Calculated properties

* reaction in water with H$_2$O and Sn(OH)(CH$_3$)$_2$(OSn(OH)$_2$(CH$_3$)) as reactants and Sn(OH)$_2$(CH$_3$)$_2$ and Sn(OH)$_3$(CH$_3$) as products, 1 M in pure H2O, no dissociation, no explicit solvent waters: DLPNO-CCSD(T)/CBS//B3LYP-D4 plus ωB97M-V/SMD solvation (remark: checked against only a few measurements) reaction Gibbs energy Δ$_r$G at 25 °C -1.6 kJ/mol
* initial complex of HfH$_2$(CH$_3$O)$_2$ with AlH$_3$ on the gas-phase ligand-exchange pathway to HfH$_3$(CH$_3$O) + AlH$_2$(CH$_3$O), singlet state: ωB97X-D3(BJ) Hf–O separation for the bond that undergoes scission in the reaction 1.90 Å, Mayer bond order (MBO) of the Hf–O bond cleaved during the reaction 1.10, Al–H separation for the bond that undergoes scission in the reaction 1.69 Å, Mayer bond order (MBO) of the Al–H bond cleaved during the reaction 0.55, d(Hf–H) for the bond formed by the reaction 2.05 Å, Mayer bond order of the Hf–H bond formed in the reaction 0.40
* CH$_3$CH$_2$I* → C$_2$H$_5$* + I* step on an Ru(0001) slab with 1.9 chd per nm² already adsorbed, 1.59 nm² cell, chd: 1,3-cyclohexadiene: RPBE//rev-vdW-DF2 (remark: the clean surface's cell may differ in width; further bonds break past the saddle) change in apparent activation energy relative to the clean surface, both measured from the gas phase 0.46 eV
* cubic gallium(III) antimonide (GaSb) (space group #216), under uniaxial tension along [211], all other stress components relaxed: r²SCAN ε$_{trans}$ along [01$\bar{1}$] at ε$_{axial}$ = +1% -0.3 %, ε$_{trans}$ along [01$\bar{1}$] at ε$_{axial}$ = +2.5% -0.7 %, ε$_{trans}$ along [01$\bar{1}$] at ε$_{axial}$ = +5% -1.2 %, ε$_{trans}$ along [01$\bar{1}$] at ε$_{axial}$ = +7.5% -1.6 %, ε$_{trans}$ along [01$\bar{1}$] at ε$_{axial}$ = +10% -1.9 %, ε$_{trans}$ along [01$\bar{1}$] at ε$_{axial}$ = +12.5% -2.2 %
* a shorted capacitor of polar (Pca21) HfO2 (111) between Ru(0001) electrodes, 6 cation planes thick, hcp Ru strained to fit the film, abrupt single-domain model, polarization counted from cubic fluorite, with 1/2 N added for each outermost cation at its top interface, polarized away from the top interface, at the interface that the polarization points toward: r2SCAN+rVV10 (remark: not checked against measurements) out-of-plane separation Δz between the film's outermost cations and the electrode's terminating plane 2.81 Å, buckling of the first electrode layer 0.17 Å, area-normalized Bader charge of the adjacent half-electrode -0.68 e/nm², average Bader charge of the film's outermost O atoms -1.27 e, signed distance from the film's outermost cation plane to its outermost oxygen atom (outward positive) 0.80 Å
* near-interface N dangling bond back-bonded to two Si for Si$_3$N$_4$ on polar Al$_{0.25}$Ga$_{0.75}$N faces, a-Si$_3$N$_4$, 2.8 Å from interface 1 on metal-polar Al$_{0.25}$Ga$_{0.75}$N(0001): r²SCAN (remark: one site in one model; one charge is only metastable; the glass itself may hold the carrier; the same calculation in HSE06 missed its lab check) energy of the +1/0 transition level relative to the valence-band edge of Al$_{0.25}$Ga$_{0.75}$N 0.38 eV
* initially bare 4H-SiC(11-20), after adsorbing 1.9 I per nm², reaction 1/2 I2(g) → I(surface), 1.07 nm² cell: RPBE//r2SCAN+rVV10 (remark: r2SCAN+rVV10 missed its lab check on metals) ΔE$_r$ averaged over coverage from 0 to this value -0.97 eV
* outward diffusion of H at the stepped Ir(211) surface, the most weakly bound atom of an adsorbed layer of 15.1 H atoms/nm² (11 per cell), with the others left on the surface, from its most stable site up to 2.15 Å deep to that on the surface: RPBE on rescaled rev-vdW-DF2 geometries (remark: not checked against measurements; a lower route may have been missed) ZPE-uncorrected overall barrier 0.01 eV
* Ru2Al3 (space group I4/mmm), Ti migration by the vacancy mechanism, on Ru's site, paired with a vacancy of Ru, rich limits set by the pure elements or spontaneous vacancies, ignoring other compounds: RPBE on r2SCAN geometries (remark: the same calculation in r2SCAN missed its lab check; a structure wasn't relaxed in its final electronic state; an upper bound; diffusion in real samples may be far faster) activation energy for diffusion including vacancy formation in the ruthenium-rich limit 5.17 eV, activation energy for diffusion including vacancy formation in the aluminum-rich limit 3.49 eV
* vertically stacked bilayer of PtSSe over ZrS$_2$ (PtSSe ordered S-Pt-Se from below) in AbC CbA stacking, stacking sequence read from the bottom up, capital letters denote anions, lattice-matched by strain: r2SCAN+rVV10 (remark: not checked against measurements) stacking energy with respect to AbC AcB 81.24 meV per unit cell, van der Waals gap (distance between facing atomic planes) 3.595 Å, potential step ΔV (upper minus lower vacuum) 855.0 mV
* one Ca atom on free-standing monolayer 1H-WS2 with a vacancy of one W and all its six S neighbours, where it lands: r2SCAN+rVV10 net Bader charge of Ca 1.47 e, Hirshfeld moment on Ca 0.12 μB, spin moment of the whole cell (N↑ − N↓) 4 μB, shortest calcium–sulfur distance 3.23 Å, shortest calcium–tungsten distance 3.38 Å
* polar o-phase (Pca21) Hf$_{0.5}$Zr$_{0.5}$O$_2$(001) with RuAl(110) top and bottom contacts shorted together, 8 cation planes thick, ordered alloy, CsCl-type RuAl strained to fit the film, abrupt single-domain model, polarization counted from cubic fluorite, with 1/2 O removed for each outermost cation at its top interface, polarized toward the top interface, at the interface that the polarization points away from: r2SCAN+rVV10 (remark: not checked against measurements) number of contacts from film O to electrode Al, normalized by interface area 7.6 per nm², d$_{min}$(O_film–Al_electrode) 1.83 Å, avg. contact length, film O to electrode Al 1.86 Å, number of contacts from film O to electrode Ru, normalized by interface area 11.4 per nm², d$_{min}$(O_film–Ru_electrode) 2.14 Å, avg. contact length, film O to electrode Ru 2.22 Å
* a 3-atom Pt cluster on θ-TaN(0001), with a full layer of NH in the places of the next N: GGA-PBEsol (remark: an idealized termination; the same calculation in r2SCAN+rVV10 missed its lab check; reactions weren't searched for, so a lower one may exist) energy of the configuration with broken surface bonds relative to the lowest-energy intact one -1.85 eV
* wurtzite Zn0.67Mg0.33O with Sc on 12.5% of the cation sites and compensating vacancies on 6.25% of the cation sites, stress-free, one quasi-random Zn23Mg16Sc6O48 cell, single domain: r2SCAN+rVV10 clamped-ion component C33 of the elastic tensor 243 GPa
* cubic platinum dialuminide (PtAl$_2$) (space group #225), CaF2-type lattice, uniaxial strain perpendicular to (100), no lateral (Poisson) relaxation: GGA-PBEsol true tensile stress σ at ε = 18% 21.6 GPa, true tensile stress σ at ε = 21% 23.8 GPa, true tensile stress σ at ε = 24% 25.6 GPa
* YF$_3$(010) slab, reaction Y(HCOO)2* + F* + HCOOH(g) → Y(HCOO)3* + HF(g) at a top Y atom (originally bonded to 8 F), surface unit cell of 1.66 nm²: HSE06-D3(BJ)//r2SCAN+rVV10 (remark: not checked against measurements; a state may be metastable) reaction energy of the ligand uptake step -0.10 eV
* orthorhombic nickel monosilicide (NiSi) (space group #62), N-O pair (both atoms off-center substitutionals on Ni sites), MnP-type structure, 96-site supercell: r²SCAN (remark: the two sharing one site, which wasn't tried, may be lower) N–O interatomic distance (most energetically favourable geometry identified) 2.45 Å
* wurtzite gallium mononitride, nearest-neighbor $\mathrm{O_{N}}$–$\mathrm{S_{N}}$ pair, M$_{tot}$ = 1 μ_B at q = +1, M$_{tot}$ = 0 μ_B at q = 0: HISS (remark: one charge is never the lowest (negative U); the pair isn't bound at some charges; one vibration describes it poorly; such values missed their lab check) Huang-Rhys parameter for charge state +1, from the relaxed geometry of charge state 0 48, effective mode energy in charge state +1, one-dimensional +1/0 configuration coordinate 27 meV, Huang-Rhys parameter for charge state 0, from the relaxed geometry of charge state +1 34, effective mode energy in charge state 0, one-dimensional +1/0 configuration coordinate 29 meV, photoluminescence linewidth at 0 K for recombination of a valence-band hole with the defect in charge state 0 0.46 eV
* V_As–F pair near the Al$_2$O$_3$/In$_{0.5}$Ga$_{0.5}$As(001) heterointerface, cation-terminated substrate, 7.9 Å deep in In$_{0.5}$Ga$_{0.5}$As, from interface 1 at its cation-terminated top (001) face bordering Al$_2$O$_3$: HSE (remark: one site in one model; this method missed its lab check) isotropic 115In hyperfine parameter at the most spin-polarized atom in charge state +1 1873.1 MHz
* single Co adatom on the Mo(110) surface alloy with 25 at.% Mn in the outermost layer: transition-state theory on PBEsol (remark: not checked against measurements; a lower route may have been missed; the added element's arrangement is assumed) adatom hop rate per path along the easy diffusion direction at 25 °C 55 s⁻¹, adatom hop rate per path along the easy diffusion direction at 100 °C 7700 s⁻¹, adatom hop rate per path along the easy diffusion direction at 250 °C 2.1e+06 s⁻¹, adatom hop rate per path along the easy diffusion direction at 400 °C 4.8e+07 s⁻¹
* free-standing (101) slab of tetragonal (P42/nmc) Hf$_{0.5}$Zr$_{0.5}$O$_2$ with 6 cation layers, indexed on a 3.6 × 3.6 × 5.2 Å cell, Hf and Zr in alternate planes, with 2 H2O taken up on each face, doped with 2 N for O and 1 O vacancy per 45 Å² cell, dopants in the outermost cation layer at the face with the higher vacuum level before doping: LDA on r2SCAN+rVV10 geometries (remark: not checked against measurements; sensitive to the arrangement of H) change in the vacuum-level step ΔE$_{vac}$ due to doping (high-E$_{vac}$ minus low-E$_{vac}$ surface, labeled before doping) -0.60 eV
* amorphous indium gallium zinc oxide with an atomic ratio of In:Ga:Zn = 3:2:1, O atom (neighbours Ga at 1.83 Å (which has 4 O), Zn at 1.94 Å (4 O), In at 2.35 Å (6 O), In at 2.50 Å (6 O); 2.53 Å from the defect) at an O vacancy (charge +2; the missing O was bonded to 2 In and 1 Ga; nearest metals Ga at 2.3 Å, In at 2.5 Å, In at 2.6 Å, Zn at 2.9 Å and In at 3.1 Å), 1 eV broadening, energies calibrated against the measured ZnO peak: r2SCAN with half a core hole (remark: not checked against measurements; a learned potential made the glass) O K-edge absorption cross section at the 1st of 3 peaks 1.08 Mb, O K-edge absorption cross section at the 2nd of 3 peaks 1.12 Mb, photoabsorption cross-section σ at the 3rd of 3 O K-edge peaks 0.50 Mb
* amorphous HfO$_2$ on an amorphous InGa$_3$Zn$_2$O$_8$ substrate, O atom (bonded to 1 H at 1.00 Å and 3 Ga at 1.97 to 2.20 Å; bonded to the added H; 3.2 Å into the amorphous InGa3Zn2O8 from the interface) at Ti on Ga's site with added H (charge +2; 2.7 Å into the amorphous InGa3Zn2O8 from the interface) in a stack: HSE (remark: one small model of the interface; includes a wider rearrangement of the stack) ground-state intrinsic atomic orbital charge q$_{IAO}$ of O -0.70 e
* alpha-aluminum(III) oxide (space group #167), nearest-neighbor $\mathrm{Cl_{O}}$–$\mathrm{Ga_{Al}}$ pair, charge +2, spin 1/2, about C1 symmetry, nucleus: Al with 6 O at 1.81 to 2.02 Å, 1.86 Å from the atom with the most spin: r2SCAN on HSE06 geometries atomic spin population (Voronoi partitioning) -0.008 electrons